formula; space group; system; functional; remark; result
monoclinic HfO2; P21/c; carbon in an interstitial position (C_i), charge +4, C1 symmetry, atom: the defect's C, with 4 O and 4 Hf as neighbours; r²SCAN; the structure may be metastable in r2SCAN; "on-site force constant along the stiffest axis (all other atoms fixed) 44.1 eV/Å²; on-site force constant along the intermediate principal axis (all other atoms fixed) 38.0 eV/Å²; on-site force constant along the softest direction (all other atoms fixed) 34.5 eV/Å²"
SiH(NMe2)3 adsorbed on amorphous SiO2 with 4.1 Si-CH3 per nm²; -; 0.69 intact molecules per nm²; r²SCAN+rVV10; one small patch, and a learned potential made the glass; "deformation energy of the surface 0.01 eV; molecular deformation energy on adsorption 0.02 eV; interaction energy of the strained adsorbate and surface in the distortion/interaction analysis -0.69 eV; nonlocal correlation contribution to the adsorption energy (dispersion) -0.48 eV"
gas-phase dissociative electron attachment e⁻ + InH2Ph → InH2 + Ph⁻; -; -; CCSD(T)//ωB97X-D3(BJ); not checked against measurements; reaction threshold energy from thermochemistry at 0 K 2.14 eV
decomposition of adsorbed CC(C)O to adsorbed CCO and adsorbed atomic carbon on the Mo(321) surface; -; -; harmonic transition-state theory on r²SCAN+rVV10//rev-vdW-DF2; the same calculation in rev-vdW-DF2 missed its lab check on barriers; "log10 k_fwd (s⁻¹) at 200 °C 2.8; log10 k_fwd (s⁻¹) at 300 °C 4.7; log10 k_fwd (s⁻¹) at 400 °C 6.1; 300 °C reverse rate constant per site at unit coverages, log10(k/s⁻¹) 0.9"
hexagonal La2O3; -; vacancy-mediated iron diffusion on the lanthanum sublattice, path: the lowest for long-range travel within one plane, charge -3; GGA-PBEsol; not checked against measurements; diffusion barrier 1.53 eV
hexagonal Os; P63/mmc; I2-type BSF on (0001), ε_∥ = −2% (biaxial, in-plane, tension positive); RPBE on r²SCAN geometries; not checked against measurements; planar fault energy 625 mJ/m²
cubic Rh; Fm-3m; Rh-site Co impurity at the edge dislocation (b = 1/2⟨110⟩), 1/2⟨110⟩(111) slip system, dislocation line along ⟨112⟩, one defect every 9.3 Å along the dislocation; GGA-PBEsol; the same calculation in r2SCAN missed its lab check in other metals; dislocation binding energy E_b (E_b > 0 means attraction) 0.33 eV
SiO2 on unstrained Si0.5Ge0.5(001); -; model's 72 O atoms bonded to two Si in the amorphous SiO2 in a stack; PBEsol on HSE06 geometries; "atoms' shifts narrowly missed their lab check; one small model of the interface; the alloy is an ordered stand-in"; "mean initial-state O 1s core-level shift (CLS), referenced to the average BE inside the a-SiO2 -0.02 eV; initial-state O 1s XPS shift (minimum, referenced to the average peak position inside the amorphous SiO2 film) -0.28 eV; highest initial-state contribution to the oxygen 1s binding-energy shift relative to the mean line inside the a-SiO2 0.23 eV"
InAs (F-43m) with S on 3.7% of the As sites (6.6×10²⁰ cm⁻³); -; periodic array of neutral dopants, at the undoped r2SCAN+rVV10 lattice, no spin-orbit coupling; r²SCAN; "not checked against measurements; the sampled k-points may miss some valleys"; Fermi energy above the conduction band edge for jellium doping of the pure host to the same electron density 1.343 eV
bare Ir(111) surface; -; "surface Ir atom (bonded to 9 Ir, and to S of the adsorbate; 0.1 Å above the adsorbate-free surface's top heavy atom; one of 3 alike) beside adsorbed atomic S, areal coverage of 0.98 per square nanometer"; PBEsol ΔSCF on r²SCAN+rVV10 geometries; -; "E_B(Ir 4f7/2) (E_F = 0, calibrated to one experimental line) 60.56 eV; XPS chemical shift of Ir 4f7/2 from the substrate component -0.25 eV"
tetragonal lanthanum cobalt silicide LaCoSi3; I4mm; after r2SCAN structural relaxation; LAK + Boltzmann transport with a constant relaxation time; the same calculation in r2SCAN missed its lab check on Hall coefficients for a constant mean free path; "ordinary Hall effect (OHE) coefficient in a weak a-axis magnetic field at 295 K (negative for electrons) 0.744 ×10⁻¹⁰ m³/C; low-field ordinary Hall coeff. (295 K, B ∥ c, n-type negative) 0.212 ×10⁻¹⁰ m³/C; low-field ordinary Hall constant at 295 K, averaged over field directions (positive if hole-like) 0.566 ×10⁻¹⁰ m³/C"
the product complex of the gas-phase protolysis Hf(CH3O)4 + HCl → Hf(CH3O)3Cl + CH3OH; -; singlet; ωB97X-D3(BJ); -; "relative entropy at 298 K and 1 bar (vs. separated reactants) -134.4 J/(mol K); net Hirshfeld charge on the first reactant moiety 0.11 e"
cubic intermetallic Al3Sc; Pm-3m; L12, pulled along [100], free to relax laterally and in shear; r²SCAN; past the first instability in r2SCAN; "lowest phonon frequency at 15% tensile strain (small-supercell wavevectors, translational modes excluded, negative if imaginary) -2.21 THz; lowest phonon frequency at 25% tensile strain (small-supercell wavevectors, translational modes excluded, negative if imaginary) -5.16 THz"
Si(111) with H termination away from the reaction site; -; reaction CH3* + H* → CH4(g) (recombinative desorption) at two neighbouring top atoms (Si-CH3 and Ge-H), 1.15 nm² surface cell; HSE06-D3(BJ)//r²SCAN+rVV10; "r2SCAN+rVV10 missed its lab check on barriers; a state with two lone dangling bonds may have a lower, spin-polarized form"; "activation energy 2.87 eV; reverse barrier from the adsorbed products 1.14 eV"
bond-breaking step that turns adsorbed Hf(NH2)Cl2 into adsorbed Hf(NH2)Cl plus chlorine adatom on Hf/N-terminated HfN(100); -; -; harmonic transition-state theory on optB88-vdW//rev-vdW-DF2; "the same calculation in rev-vdW-DF2 missed its lab check on barriers; the program warned about an electronic state"; 300 °C reverse rate constant per site at unit coverages, log10(k/s⁻¹) 8.8
gas-phase reaction SnH2Me2 → SnHMe2 + H; -; -; r²SCAN-D4//PBE0-D3(BJ); -; bond strength as the dissociation enthalpy at T = 298 K 307.9 kJ mol⁻¹
gas-phase reaction ZrCl3(OiPr) → ZrCl3(OH) + propene; -; -; ωB97M(2)//PBE0-D3(BJ); not checked against measurements; enthalpy of activation at 298 K (one step) 220.9 kJ mol⁻¹
O vacancy in the vicinity of the a-Al2O3/a-HfO2 interface; -; 0.9 Å into the amorphous Al2O3 from interface 1, total charge +1, reaction: H in the O vacancy → the vacancy + H on a nearby anion; r²SCAN; "one path at one site in one model; not checked against measurements"; activation energy of the forward reaction 3.07 eV
RP Sr2HfO4; -; (001) film, 0% epitaxial strain, P42/ncm structure; GGA-PBEsol; not checked against measurements; "ω_min of the optical phonons at Γ (28-atom cell, nonanalytic term excluded) 46 cm-1; frequency of the highest zone-center optical mode (28 atoms per cell, no LO/TO splitting) 816 cm-1"
reaction BOCH(CH2N(CH3)2)(CH3)* → dmap* + B* on Ni(111); -; dmap: 1-dimethylamino-2-propoxide; r²SCAN+rVV10//rev-vdW-DF2; not checked against measurements; ΔE_rxn (species adsorbed separately) 0.98 eV
β-Si3N4(0001) with Si-H and NH surface densities of 6.0 and 6.0 nm⁻²; -; HfCl4 adsorbed, surface cell area 1.50 nm², p = 10 Pa; transition-state theory on optB88-vdW//r²SCAN+rVV10; not checked against measurements; log10 of the equilibrium fractional coverage by the intact molecule at 250 °C, ignoring reactions -6.1
h-BN; -; boron-site arsenic (As_B); r²SCAN+rVV10; -; "nearest-neighbour As–N distance, charge state -2 1.86 Å; off-centre displacement of the As atom at charge -2 1.09 Å"
gas-phase reaction MoCl5 + C6H5OH → Mo(OC6H5)Cl4 + HCl; -; "second reactant: a molecular model of a phenolic hydroxyl; surface modeled: an oxidised carbon mask, or a resist"; ωB97M-V//ωB97X-D3(BJ); not checked against measurements; ΔH‡ (298 K, doublet path, vs. separated reactants) 10.8 kJ mol⁻¹
amorphous TiO2 with 4.1 OH/nm²; -; "reaction MoCl5 → MoCl4* + Cl* at a full inhibitor layer of bis(dimethylamino)dimethylsilane (bound by SiMe2(NMe2)2 + H* → SiC4H12N* + C2H7N; 2.0 per nm²), less one molecule per cell,, 1.46 nm² supercell"; r²SCAN+rVV10; "not checked against measurements; from a constrained structure, not a true saddle; one patch of a glass that a learned potential made"; "ΔE‡ relative to the separated reactants -1.12 eV; activation barrier from the adsorbed state 0.42 eV; TS energy on the inhibited surface relative to that on the uninhibited surface, each at its best site 0.29 eV"
zircon-type HfSiO4; -; silicon antisite on the hafnium site (Si_Hf), charge -1, spin 1/2, about C1 symmetry, nucleus: O with 2 Si at 1.65 to 1.75 Å and 1 Hf at 2.35 Å, 1.75 Å from the atom with the most spin; r²SCAN on HSE06 geometries; in a test radical the isotropic part was over 25% off the all-electron value; "isotropic ¹⁷O hyperfine constant A_iso -78.1 MHz; anisotropic ¹⁷O hyperfine coupling constant b (A∥ = a + 2b) -7.49 MHz"
the gas-phase reaction SiH3(OiPr) → SiH3(OH) + propene; -; -; ωB97M(2)//PBE0-D3(BJ); not checked against measurements; enthalpy of activation at 298 K (one step) 251.0 kJ mol⁻¹
α-AlF3(01-12) at its fivefold site; -; ligand transfer F* + Al(CH3)3 → CH3* + AlF(CH3)2, which hands CH3 to a top Al atom (originally bonded to 5 F), 1.92 nm² cell; r²SCAN+rVV10; -; "ΔZPE_ads (before reaction) 0.07 eV; ZPVE correction to ΔE_rxn (separated products relative to separated reactants) 0.01 eV"
wurtzite GaN; -; gallium-site lead (Pb_Ga), minimum-energy configuration at every charge state; HSE; not checked against measurements; "lowest principal elastic dipole moment at charge +1 and E_F = E_v (positive sign: defect expands the lattice) 10.7 eV; intermediate principal value of the elastic dipole tensor (positive = expansive) for charge state +1, Fermi level at the VBM 13.3 eV; maximum principal elastic dipole, charge +1, E_F − E_VBM = 0 (positive for expansion) 13.3 eV"
a Si dangling bond (backed by two Si and one Ge) near the interface of HfO2/SiO2 on Si0.5Ge0.5(001) strained to Si; -; 0.6 Å into the Si0.5Ge0.5 from interface 4, the lower (001) face of Si0.5Ge0.5 against SiO2; r²SCAN; "one site in one model; the same calculation in HSE06 failed its lab check on Si and SiC"; ε(0/-1) − E_VBM, Si0.5Ge0.5 0.09 eV
amorphous form of Ga2O3; -; O atom (bonded to 3 Ga at 1.81 to 1.93 Å), quenched structure 4, no defects; LAK on r²SCAN geometries; "such values missed their lab check; a learned potential made the glass"; ¹⁷O quadrupole coupling constant (C_Q) 5.96 MHz
pristine Ru(0001); -; "reaction [C2H5S]* + HfCl4 → Cl* + [C2H5S]HfCl3 at a full inhibitor layer of ethanethiol (bound by EtSH → C2H5S* + ½ H2; 6.3 per nm²), 1.57 nm² supercell"; optB88-vdW//r²SCAN+rVV10; "not checked against measurements; from a constrained structure, not a true saddle"; "ΔE‡ relative to the separated reactants 1.26 eV; activation barrier from the adsorbed state 1.69 eV"
otherwise H-covered 4H-SiC(000-1); -; reaction H(g) + CH3* → CH4(g) (abstraction by a radical) at a surface C atom, a neighbouring C bears H, 0.98 nm² cell; RPBE//r²SCAN+rVV10; not checked against measurements; "reactant adsorption energy (negative if bound) 0.03 eV; E_rxn (non-interacting reactants to non-interacting products) -1.45 eV; pre-desorption reaction energy E_rxn (vs. separated reactants) -1.37 eV; desorption energy of the gas-phase product -0.08 eV"